Calculated properties

BaAlGaSe$_{4}$ (Ama2) by DFT (PBEsol) (remark: doubtful: two programs disagree under PBEsol) => hole mass (harmonic mean over directions) 0.559 m_e